ωB97M-V//ωB97X-D3(BJ) run on electron-impact cracking of LaCl₃(AsH₃) gas to LaCl₂(AsH₃)⁺ + Cl + 2e⁻ (remark: not checked against measurements) finished: thermochemical threshold energy at 0 K = 10.83 eV
r2SCAN+rVV10 run on initially bare AlN(10-10), after replacing 1.1 N per nm² by 3 F each, removal of one surface atom as AlF3(g), 0.93 nm² cell (remark: not checked against measurements; an upper bound) finished: removal energy (at the easiest site found, with any ligands taken from the surface) = 8.42 eV
rev-vdW-DF2//r2SCAN+rVV10 run on 4H-SiC(112̄0) with H on all other sites, reaction SiH2Cl2(g) → SiHCl2* + H* (dissociative adsorption; SiHCl2 goes to the C atom and H to the Si atom) at two bonded surface atoms (bare Si and bare C), 1.07 nm² surface cell (remark: not checked against measurements) finished: adsorption energy before reaction (negative if bound) = -0.46 eV, reaction energy (from the separated reactants to the product) = -2.32 eV
r2SCAN+rVV10 with PBEsol's Born charges and ε∞ run on MgO:Ca (rock salt, 1 Ca_Mg in 16 f.u.), stress-free, space group Im-3m, pseudocubic axes a ≤ b ≤ c, single domain at 0 K and fixed strain (remark: this method missed its lab check; r2SCAN+rVV10 misses the rise in permittivity seen in real (Be,Mg)O films) finished: mean static permittivity = 10.4, static permittivity along a = 10.4, static permittivity along b = 10.4, static permittivity along c = 10.4
DD-PBE0 run on interstitial H₂ in amorphous In-Zn-O (In:Zn = 1:3) (remark: a learned potential made the glass; not checked against measurements) finished: standard deviation over sites beside voids of the lowest single-hop barrier (charge 0, from H2 to one H on metal and a hydroxyl) = 0.15 eV, standard deviation over sites beside voids of the lowest single-hop barrier (charge 0, H2 moves to another place) = 0.55 eV
LDA run on BaTiO₃ perovskite, Amm2 phase, (001) film biaxially strained by +3%, pseudocubic setting with a ≤ b (remark: the same calculation in PBEsol on the r2SCAN+rVV10 structure missed its lab check) finished: optical permittivity along a = 5.55, optical permittivity along b = 5.54, optical permittivity along c = 6.17
DD-PBE0 on r2SCAN geometries run on an extra Ru atom in amorphous SiBCN with 8% H, charge +2, Fermi level at mid-gap, mean over cells' lowest sites (remark: not checked against measurements; the glass is a bond-switching model; the guest binds to a flaw of the glass in some cells; the glass settled further in some cells) finished: solution energy (against a free Ru atom) = -3.61 eV
vdW-DF2 run on Ti(NMe2)4 adsorbed on bare Mo(110), undissociated, 0.89 molecules/nm² (remark: the same calculation in r2SCAN+rVV10 missed its lab check) finished: adsorption energy (negative if bound) = -1.64 eV
B2GP-PLYP-D3(BJ)//ωB97X-D3(BJ) run on the gas-phase dissociative electron attachment e⁻ + Mo(C4H6)(CO) → Mo(C4H6)⁻ + CO, ligand: butadiene (remark: not checked against measurements; a ground state's spin is unsure) finished: thermochemical threshold energy at 0 K = 1.94 eV
optB88-vdW//rev-vdW-DF2 run on HCN_ads on iridium (111) (remark: the same calculation in rev-vdW-DF2 missed its lab check) finished: adsorption energy (negative if bound) = -1.27 eV, formation energy (against CH4(g), NH3(g) and H2(g)) = 1.82 eV
optB88-vdW//r2SCAN+rVV10 run on bare (100)-oriented Si surface reconstructed into a p(2×2) pattern of tilted dimers, Ge2H6 adsorbed, 1.18 nm² supercell (remark: not checked against measurements) finished: molecular adsorption energy (negative if bound) = -0.77 eV
harmonic transition-state theory on rev-vdW-DF2 run on reaction Cu(CH₃N(CH₃)CH₂CH(CH₂)O)* → Cu* + CH₃N(CH₃)CH₂CH(CH₂)O* on Al-terminated θ-CuAl₂(001) (remark: this method missed its lab check on barriers) finished: log10 of the forward rate constant in s⁻¹ (200 °C) = 6.7, log10 of the forward rate constant in s⁻¹ (300 °C) = 7.7, log10 of the forward rate constant in s⁻¹ (400 °C) = 8.4
r2SCAN+rVV10 run on initially bare Si0.5Ge0.5(100), with buckled dimers (p(2×2)), after adsorbing 0.8 HCl per nm², 1.23 nm² surface cell (remark: one random arrangement of the alloy) finished: mean Bader charge before the modification (surface Ge bonded to 1 H of the added atoms) = -0.03 e, mean Bader charge after the modification (surface Ge bonded to 1 H of the added atoms) = 0.12 e, mean length of the intact back bonds to Si before the modification (surface Ge bonded to 1 H of the added atoms) = 2.468 Å, mean length of the intact back bonds to Si after the modification (surface Ge bonded to 1 H of the added atoms) = 2.425 Å
r2SCAN+rVV10 run on β-Si₃N₄(0001) with surface group densities of 6.0 nm⁻² for NH₂ and 6.0 nm⁻² for NH, etch step (*N)2(*NH)SiF + PF5(g) → (*N)2SiF2···*NH(PF4) (PF5 adding across the Si-N back bond (to *NH)), 1.50 nm² surface cell (remark: this method missed its lab check on barriers; a higher saddle may lie on the way; other bonds change too; the saddle covers only a later part of the step) finished: activation barrier (from the adsorbed state) = 4.31 eV, transition-state energy (relative to the separated reactants) = 3.80 eV, overall barrier (largest rise from any state to a later one) = 4.31 eV
LC-ωPBE-D3(BJ)/SMD//B3LYP-D4 run on the aqueous cleavage of the Ti-N bond of Ti(OOH)(OH)2-NHTi(OH)3 (a cluster model of titanium nitride in peroxide) by HF2⁻, 3 further explicit waters, etchant at 1 mol/L, a path on which the metal first binds the new group (remark: this method missed its lab check; the change with temperature is unreliable; the metal has fewer neighbors than in many solids, so may react far more easily than its film; the metal may hold too few waters; ωB97M-V's barriers on metals are below measured ones; forms with a further bridge, which can be much lower, were left out) finished: log10 of the Eyring rate per bond in s⁻¹ (80 °C, 1 mol/L of etchant) = 6.7
r2SCAN+rVV10 run on hydroxylated wurtzite ZnO(0001) with 5.6 nm⁻² bridging OH, dosed to an adsorbed HCl coverage of 7.4 nm⁻², 1.08 nm² surface cell (remark: a rebuilt layer, which a real surface needn't reach; the polar slab has an unscreened field) finished: number of broken back bonds in the cell = 12
PBE0-D3(BJ) run on gas-phase reaction GeH3(iPr) → GeH3 + iPr finished: Ge-C distance to the leaving ligand in the reactant = 1.962 Å, total Wiberg-Mayer bond order to the leaving ligand = 0.92, relaxed force constant of the bond that breaks = 244 N/m, Bader charge on the leaving ligand in the reactant = -0.32 e, electronic dissociation energy to unrelaxed fragments = 335 kJ/mol
r2SCAN+rVV10 run on amorphous Al2O3 with 7.2 OH per nm², reaction O-H* + MoCl5 → O-MoCl4* + HCl at a full inhibitor layer of pyrrole (bound by pyrrole + OH* → C4H4N* + H2O; 2.7 per nm²), less one molecule per cell,, 1.11 nm² cell (remark: not checked against measurements; one patch of a glass that a learned potential made; the separated products may be too high; the slab has a lower form) finished: reaction energy (from the separated reactants to the separated products) = -1.05 eV
rev-vdW-DF2 run on Ru(C₂H₅)_ads on ruthenium (101̄1) finished: shortest bond from adsorbate Ru to surface Ru = 2.44 Å, Ru-C bond length within the adsorbate = 2.04 Å, longest C-H bond length within the adsorbate = 1.11 Å, C-C bond length within the adsorbate = 1.52 Å
LAK on r2SCAN geometries run on amorphous In-Ga-Zn-O (In:Ga:Zn = 1:2:1), Ga atom (bonded to 4 O; 3.52 Å from the defect) at an O vacancy (charge +2; the missing O was bonded to 2 In and 1 Ga; nearest metals Ga at 2.0 Å, In at 2.0 Å, In at 2.9 Å, In at 3.4 Å and Ga at 3.5 Å) (remark: such values missed their lab check; a learned potential made the glass; includes a lasting rearrangement of the glass) finished: quadrupole coupling C_Q of ⁷¹Ga = 15.9 MHz
LAK on r2SCAN geometries run on amorphous In-Ga-Zn-O (In:Ga:Zn = 1:1:2), Ga atom (bonded to 4 O at 1.79 to 1.94 Å), quenched, defect-free, sample ID 6 (remark: such values missed their lab check; a learned potential made the glass; the sign means little, as η is near 1) finished: quadrupole coupling C_Q of ⁷¹Ga = 14.1 MHz
HSE06 on r2SCAN geometries run on amorphous Ga2O3, O atom (neighbours Ga at 1.88 Å (which has 4 O), Ga at 1.91 Å (5 O), Ga at 2.01 Å (5 O); 2.56 Å from the defect) at an O vacancy (charge +1; the missing O was bonded to 3 Ga; nearest metals Ga at 1.7 Å, Ga at 2.0 Å, Ga at 2.8 Å, Ga at 3.1 Å and Ga at 3.4 Å) (remark: not checked against measurements; a learned potential made the glass; it may ionize in a larger cell; this form is never the stable one in HSE06) finished: isotropic ¹⁷O hyperfine coupling = -215 MHz, principal ¹⁷O hyperfine value (smallest in size) = -203 MHz, principal ¹⁷O hyperfine value (middle in size) = -205 MHz, principal ¹⁷O hyperfine value (largest in size) = -238 MHz
r2SCAN-D4/SMD//B3LYP-D4 run on aqueous-phase H₂O₂ oxidation of the Ge-H bond in the Ge(GeH₃)(OH)₂-H cluster model of Ge, oxidation in a single elementary step, 1 molar etchant, 3 more waters included explicitly (remark: this method missed its lab check; the change with temperature is unreliable; B3LYP-D4 and ωB97M-V disagree, so the saddle may be misplaced; ωB97M-V's barriers for Ge and SiGe are far above those from measured etch rates) finished: log10 of the Eyring rate per bond in s⁻¹ (80 °C, 1 mol/L of etchant) = -0.9
r2SCAN run on am-InGaZnO₄, Zn atom (bonded to 4 O; 3.92 Å from the defect) at an O vacancy (charge 0; the missing O was bonded to 1 In and 3 Ga; nearest metals Ga at 1.8 Å, Ga at 2.3 Å, Ga at 2.3 Å, In at 2.4 Å and Ga at 3.6 Å) (remark: such values missed their lab check; a learned potential made the glass; it may ionize in a larger cell) finished: quadrupole coupling C_Q of ⁶⁷Zn = 45.3 MHz, field-gradient asymmetry η = 0.30
RPBE run on 2-atom Ru cluster on bare W-terminated WC(0001), lowest-lying isomer found, unreacted with the support (remark: the same calculation in r2SCAN+rVV10 missed its lab check) finished: binding energy per atom against isolated adatoms (positive if bound) = 0.07 eV, energy to detach one atom as an isolated adatom = 0.15 eV, energy per atom relative to the bulk metal = 0.36 eV, binding energy per atom against free atoms (positive if bound) = 5.61 eV
ωB97M-V/SMD//B3LYP-D4 run on breaking of the Ge-O bond in a cluster model of GeO₂, Ge(OH)₂F-OGe(OH)₃, on reaction with HF₂⁻ in the aqueous phase, explicit solvation by 3 further H2O, 1 mol dm⁻³ etchant, by an associative mechanism (remark: this method missed its lab check) finished: electronic energy of the reactant complex relative to the separated reactants = -73.0 kJ/mol, electronic energy of the first transition state relative to the separated reactants (Ge-F forms and H transfer) = -69.8 kJ/mol, electronic energy of the first intermediate relative to the separated reactants (adduct) = -106.5 kJ/mol, electronic energy of the second transition state relative to the separated reactants (Ge-F forms and H transfer) = -73.1 kJ/mol, electronic energy of the second intermediate relative to the separated reactants (adduct) = -100.6 kJ/mol, electronic energy of the third transition state relative to the separated reactants (H transfer) = -96.2 kJ/mol
HSE06 (relaxed in HSE06) run on N_O defect in a-In-Ga-Zn-O with a cation ratio of In:Ga:Zn = 2:1:3, oxygen site, original nearest neighbors: Ga 1.78 Å, Zn 1.88 Å, Zn 1.97 Å (remark: a learned potential made the glass; not checked against measurements, and a related check on crystals missed; the RPA puts such levels lower in energy; one site in one model) finished: transition level below conduction band (+1/-1) = 0.37 eV
RPBE//rev-vdW-DF2 run on the reaction TaBr2* → TaBr* + Br* on Si-terminated TaSi2(10-12) (remark: this method puts whole depositions too far uphill) finished: reaction energy (each species adsorbed separately) = -0.15 eV
rev-vdW-DF2 run on the reaction CHC* → CH* + C* on Si-terminated PtSi(011) (axes b < a < c) (remark: this method missed its lab check; the surface itself rearranges; only an estimate, as no saddle converged) finished: activation barrier from the adsorbed reactant = 2.66 eV
detailed balance with unit sticking on optB88-vdW//rev-vdW-DF2 run on AlCl₂F on Al/Ir-terminated IrAl(110) (remark: the same calculation in rev-vdW-DF2 missed its lab check on binding energies) finished: log10 of the desorption rate constant in s⁻¹ (200 °C) = -5.7, log10 of the desorption rate constant in s⁻¹ (300 °C) = -1.8, log10 of the desorption rate constant in s⁻¹ (400 °C) = 1.0
PBEsol run on Os₂Al₃ (I4/mmm, #139), randomly distributed Al vacancies, c = 6.0/100 per lattice site, or 10% relative to Al sites only finished: root-mean-square displacement of the atoms from their lattice sites = 0.15 Å, largest principal strain against the perfect crystal at equal volume (in any cell, uncertain by up to 2 points) = 0.9 %
PBEsol + Boltzmann transport run on Ti₂PbC MAX phase (remark: the same calculation in r2SCAN missed its lab check) finished: phonon-limited resistivity at 373 K (along a) = 18.0 μΩ cm, phonon-limited resistivity at 373 K (along c) = 61.8 μΩ cm, phonon-limited resistivity at 373 K (averaged over directions) = 23.6 μΩ cm